DFT results

Task: estimate the r²SCAN+rVV10 result for the etch step (*O)SiCl3 + HCl(g) + H2O(g) → *OH + H2O(g) + SiCl4(g) (HCl breaking the last Si-O back bond, with H2O as the proton's relay; once the site has reacted with 2 HCl) on amorphous SiO2 surface bearing 4.1 OH per square nanometer (at the Si that starts bonded to O at 1.61, Cl at 2.01, Cl at 2.03 and Cl at 2.04 Å, whose 1.61 Å bond breaks, 1.45 nm² cell) (remark: this method missed its lab check on barriers; a proton is already shared or passed in the adsorbed state; one patch of a glass that a learned potential made; one site of one small amorphous model; the surface is metastable, as it has a lower form).
Answer: E(TS) − E(adsorbed reactants) 1.29 eV and overall activation energy (maximum energy rise from any state to any later state, desorption included) 1.44 eV

Q: What does ωB97M-V//r²SCAN+rVV10 give for the etch step *Al + *OH + HF(g) → *Al-F + H2O(g) (HF turning OH into H2O) on hydroxylated α-Al2O3(0001), with 15.3 bridging OH per nm² (1.37 nm² cell) (remark: not checked against measurements; a lower path may exist)?
A: The forward activation barrier starting from the adsorbed reactant is 2.10 eV, the transition-state energy vs. reactants at infinite separation is 1.26 eV and the reverse barrier from the adsorbed products is 2.42 eV.

Task: estimate the ωB97M-V//r²SCAN+rVV10 result for the reaction SiH4 → SiH3* + H* (opening one of the surface's Si-Si bonds) on H-terminated Si(110) (one H per top-layer Si atom) (1.25 nm² cell) (remark: r2SCAN+rVV10 missed its lab check on barriers).
Answer: ETS − EIS, with the adsorbed state as initial state (IS) 2.96 eV and ETS − E(separated reactants) 2.77 eV

Q: What does RPBE//r²SCAN+rVV10 give for the etch step (*Ge)2(*SiH)GeF + HF(g) + H2O(g) → (*Ge)2GeF2 + *SiH2 + H2O(g) (HF breaking the Ge-Si dimer bond, with H2O as the proton's relay) on Si0.5Ge0.5(100)-(2×1), with one H on each dimer atom (1.22 nm² cell) (remark: r2SCAN+rVV10 missed its lab check on barriers; one random arrangement of the alloy)?
A: The forward activation barrier starting from the adsorbed reactant is 1.77 eV, the transition-state energy vs. reactants at infinite separation is 1.35 eV and the reverse barrier from the adsorbed products is 1.62 eV.

Q: What does r²SCAN+rVV10 give for the etch step (*N)2(*NH)SiF + COF2(g) → (*N)2SiF2 + *NH(COF) (COF2 breaking the Si-N back bond (to *NH)) on β-Si3N4(0001) with 6.0 NH2 and 6.0 NH per nm² (1.50 nm² cell) (remark: this method missed its lab check on barriers)?
A: The forward activation barrier starting from the adsorbed reactant is 2.44 eV, the transition-state energy vs. reactants at infinite separation is 2.07 eV, the Ea,rev is 0.53 eV and the overall activation energy, taken as the largest climb from any state to a later one is 2.44 eV.

Q: What does r²SCAN+rVV10 give for the reaction O-Hf(NEtMe)3* → O-Hf(NEtMe)(NMeCHMe)* + HNEtMe (hydrogen transfer between ligands; following O-H* + Hf(NEtMe)4 → O-Hf(NEtMe)3* + HNEtMe; the grafted Hf is bonded to two O of the surface) on hydroxylated monoclinic HfO2(-111) with 2.3 terminal and 2.3 bridging OH/nm² (1.31 nm² cell) (remark: not checked against measurements)?
A: The activation barrier from the start of the path is 1.59 eV, the reverse barrier from the adsorbed products is 0.43 eV and the overall activation energy, largest rise from any state to a later one, with desorption included is 2.36 eV.

Task: estimate the HSE06-D3(BJ)//r²SCAN+rVV10 result for the reaction C2H4(g) → C2H4* (addition to dangling bonds; one C atom bonds to each site) at the two atoms of one dimer (bare Ge and bare Ge) on bare Ge(001)-2×1 surface (2.56 nm² cell) (remark: r2SCAN+rVV10 missed its lab check on barriers).
Answer: surface reaction barrier from the adsorbed reactant, E_act 0.37 eV, saddle-point energy relative to the separated reactants -0.37 eV and reverse reaction barrier 1.06 eV

Task: estimate the rev-vdW-DF2//r²SCAN+rVV10 result for the reaction O-H* + Hf(NMe2)4 → O-Hf(NMe2)3* + HNMe2 (first ligand exchange) on 4H-SiC(0001), with one OH on each top Si atom (0.98 nm² cell) (remark: r2SCAN+rVV10 missed its lab check on barriers; a barrierless path may exist; a lower path may exist; on the hexagonally stacked one of this polytype's two terraces).
Answer: surface reaction barrier from the adsorbed reactant, E_act 0.18 eV and saddle-point energy relative to the separated reactants -0.50 eV

Q: What does r²SCAN+rVV10 give for the etch step *WO2 + *O → WO3(g) (the W is an adatom, and takes O from the terrace) on W(110) with 3.5 O per nm² on its terrace (1.13 nm² cell) (remark: not checked against measurements)?
A: The kinetic barrier is 0.80 eV, the reverse barrier from the adsorbed products is 0.17 eV and the overall energy barrier, desorption included (largest energy rise from any state to any later state) is 7.16 eV.

Task: estimate the RPBE//r²SCAN+rVV10 result for the ligand transfer O* + SiF4 → O-SiF3* + F*, which hands F to a top Mo atom (originally bonded to 6 O) on clean α-MoO3(010) (1.29 nm² cell) (remark: not checked against measurements; a lower path may exist; the slab may be too thin).
Answer: forward activation barrier starting from the adsorbed reactant 1.65 eV, transition-state energy vs. reactants at infinite separation 1.95 eV, Ea,rev 0.43 eV and overall activation energy, taken as the largest climb from any state to a later one 1.95 eV